Computed values

According to r2SCAN+rVV10, CaAl$_{4}$Te$_{7}$ (No. 31) has a mean Bader basin volume (Ca) of 17.7 Å³, a mean Bader basin volume (Al) of 8.4 Å³ and a mean Bader basin volume (Te) of 50.2 Å³.
According to r²SCAN, NbRuRhGa (No. 119) has an absorption of a small sphere in water (400 to 700 nm) of 6.4 μm²/μm³ and an absorption of a small sphere in water (700 to 1350 nm) of 3.8 μm²/μm³.
According to r²SCAN, CaZr(SO$_{4}$)$_{3}$ (No. 161) has a mean Bader basin volume (Ca) of 12.1 Å³, a mean Bader basin volume (Zr) of 10.3 Å³, a mean Bader basin volume (S) of 3.5 Å³ and a mean Bader basin volume (O) of 17.1 Å³.
According to r²SCAN, VMoP$_{2}$ (No. 164) has a unscreened plasma energy of free electrons of 4.01 eV, a least unscreened plasma energy over polarisations of 3.63 eV, a lowest plasmon of 22.24 eV, a sunlight absorbed by an opaque piece of 44 %, a daylight through a 10 nm film of 22 % and a width of hyperbolic range of 0.00 eV.
At the r²SCAN level, the Mössbauer hyperfine parameters of 193Ir in CaIrIn$_{5}$ (No. 123) shows an isomer shift against Ir metal (Ir) of -0.60 mm/s.
At the r²SCAN level, Rh$_{4}$In$_{3}$Ga (No. 123) shows a states at the Fermi level of 0.29 per eV per atom.
According to r²SCAN, CrZrSe$_{3}$ (No. 148) has a field gradient's asymmetry (Se) of 0.10.
At the r²SCAN level, CaY2Si6 (P6/mmm) shows a permittivity at 633 nm (ε1) of -17 and a permittivity at 633 nm (ε2) of 17.
According to r²SCAN, Y8GeAs3Se4 (R-3m) has a states at the Fermi level per eV per atom of its element (Y 4d) of 0.50, a states at the Fermi level per eV per atom of its element (Ge 4s) of 0.002, a states at the Fermi level per eV per atom of its element (Ge 4p) of 0.10, a states at the Fermi level per eV per atom of its element (As 4s) of 0.003, a states at the Fermi level per eV per atom of its element (As 4p) of 0.070 and a states at the Fermi level per eV per atom of its element (Se 4p) of 0.067.
At the r²SCAN level, LaAu$_{3}$ (No. 225) shows an elastic constant (C11) of 100 GPa, an elastic constant (C12) of 86.1 GPa and an elastic constant (C44) of 1.2 GPa.
At the r²SCAN level, VMo2Si6 (C222) shows a volume of 13.1 Å³ per atom.
At the r2SCAN+rVV10 level, Ag$_{2}$Sb$_{3}$Te$_{3}$Se$_{2}$ (No. 139) shows a band centre from the Fermi level (filled shells, Te 5s) of -11.54 eV, an electrons per atom (filled shells, Te 5p) of 4.2, a band centre from the Fermi level (filled shells, Te 5p) of -3.11 eV, an electrons per atom (filled shells, Se 4p) of 4.7 and a band centre from the Fermi level (filled shells, Se 4p) of -3.20 eV.